Calculated properties

With DFT (r2SCAN), we obtain for ThPtGe [P6_3mc] a spin polarisation of the current, negative for the minority spin of 0.0 %.